DFT results

Compound & Space group & Method & Calculated bandgap energy [eV] \\
\hline
PdGaO2 & R-3m, No. 166 & DFT (PBE) & 0.0 \\
3R-copper(I) aluminate & - & an optimally tuned hybrid with spin-orbit coupling & 4.0 \\